HSE06 on r²SCAN geometries predicts that an O atom (bonded to 1 In, 1 Ga and 2 Zn; 2.91 Å from the defect) at an O vacancy holding one H (charge +1; as H on metal; the missing O was bonded to 1 Ga and 2 Zn; nearest metals Ga at 1.8 Å, Zn at 2.1 Å, Zn at 2.8 Å, In at 3.1 Å and Ga at 3.7 Å) in InGaZnO4 (amorphous, low density, 4.75 g/cm³) (remark: such values missed their lab check; a learned potential made the glass) has a nuclear quadrupole coupling constant C_Q of ¹⁷O of 1.62 MHz.
PBEsol gives the band of the O-H stretch of weakly hydrogen-bonded OH bonded to two Al (one mode per cell) at the reacting site after the step O-H* + HfI4 → O-HfI3* + HI on hydroxylated α-Al2O3(0001) with a bridging OH density of 15.3 nm⁻² (1.4 nm² per periodic cell) (remark: not checked against measurements; the product may have lower forms) an IR band intensity per simulation cell (electric field along the surface normal) of 95 km/mol.
HSE06 predicts that a Si dangling bond (backed by two Ge and one Si) with N in place of the Si near the interface of HfO2/SiO2 on Si0.75Ge0.25(001) strained to Si (0.6 Å inside Si0.75Ge0.25 from its lower (001) interface with SiO2 (interface 4)) (remark: one site in one model; shallow levels aren't counted) has a stable charge state for EF from EV to EC in Si0.75Ge0.25 of 0.00 e.
TASK on r²SCAN geometries predicts that β-Ga2O3 (C2/m) with Hf on 4.17% of the Ga sites (1.6×10²¹ cm⁻³) (periodic array of neutral dopants, site beside 6 O, at the undoped r2SCAN lattice, site symmetry m, no spin-orbit coupling) (remark: not checked against measurements) has a number of delocalised electrons contributed per dopant of 1.
HSE06 on r²SCAN geometries predicts that a Zn atom (bonded to 4 O at 1.91 to 2.00 Å) (the higher in coupling of 2 such) in amorphous In-Ga-Zn oxide (In:Ga:Zn = 3:1:2) (defect-free, quenched sample 1) (remark: such values missed their lab check; a learned potential made the glass) has a zinc-67 quadrupolar coupling C_Q of 20.9 MHz.
ωB97X-D3(BJ) gives gaseous TiCp(NMe2)⁺ (doublet, rearranged, cation of: (cyclopentadienyl)(dimethylamido)titanium) a d_min(Ti–C) of 2.267 Å and a Ti-N internuclear distance of 1.838 Å.
B2GP-PLYP-D3(BJ)//ωB97X-D3(BJ) predicts that the gas-phase dissociative electron attachment e⁻ + EtCpH → EtCp + H⁻ (parent molecule: 1-ethylcyclopentadiene) (remark: not checked against measurements) has a thermodynamic energy threshold E_thr at 0 K of 2.85 eV.
harmonic transition-state theory on rev-vdW-DF2 gives the reaction Ti(CH3CH(CH3)O)4(NH3)* → Ti(CH3CH(CH3)OH)(CH3CH(CH3)O)3(NH2)* on N/Ti-terminated TiN(100) (remark: this method missed its lab check on barriers; only an estimate, as no saddle converged) a base-10 logarithm of the forward reaction rate constant in s⁻¹ at 200 °C of -0.4, a base-10 logarithm of the forward reaction rate constant in s⁻¹ at 300 °C of 2.0, a base-10 logarithm of the forward reaction rate constant in s⁻¹ at 400 °C of 3.6 and a 300 °C reverse rate constant, log10(k/s⁻¹) of 6.6.